Computed values

When vanadium (V, which isn't a vacancy) on Al's site in zinc-blende AlP (space group F-43m) is calculated with r²SCAN with HSE06 band edges (remark: this method missed its lab check on levels), the 0–0 transition energy for electron capture starting from charge state +1 is 1.85 eV, the reorganization energy for electron capture by the q = +1 defect is 0.20 eV, the average phonon energy for electron capture in charge state +1 is 47 meV, the lower-bound estimate of the Huang–Rhys parameter S for electron trapping in charge state +1 is 4.4, the classical energy barrier to non-radiative electron capture by the defect in charge state +1 is 3.33 eV and the emission linewidth at 300 K for electron capture by the +1 charge state is 0.27 eV. When the gas-phase ion-pair formation e⁻ + TiCpF2 → TiF2⁺ + Cp⁻ + e⁻ is calculated with CCSD(T)//ωB97X-D3(BJ) (remark: not checked against measurements), the thermodynamic threshold (T = 0 K) is 10.45 eV. When a Zn atom (bonded to 4 O; 3.86 Å from the defect) at an O vacancy holding one H (charge +1; as H on metal; the missing O was bonded to 4 Zn; nearest metals Zn at 1.6 Å, Zn at 2.0 Å, Zn at 2.1 Å, Zn at 2.9 Å and Zn at 3.5 Å) in amorphous Ga-Zn oxide (Ga:Zn = 1:5) is calculated with r2SCAN (remark: such values missed their lab check; a learned potential made the glass), the C_Q (e²qQ/h) of ⁶⁷Zn is 20.1 MHz and the quadrupole asymmetry parameter η is 0.14. When an O atom (bonded to 3 In and 1 Zn; 2.82 Å from the defect) at interstitial H (charge +1; as a hydroxyl; nearest metals Ga at 2.5 Å, In at 2.6 Å, In at 2.8 Å, In at 3.1 Å and In at 3.3 Å) in amorphous oxide with a metal composition of In:Ga:Zn = 3:2:1 is calculated with r2SCAN (remark: not checked against measurements; a learned potential made the glass; without the cell's charged background, about 0.2 eV higher per unit of positive charge; with the core hole its sign may differ), the ΔE$_{B}$(O 1s, initial state) with respect to the pristine-film O average is -0.24 eV and the initial-state chemical shift of the O 1s XPS binding energy from the same atom's defect-free value is 0.04 eV.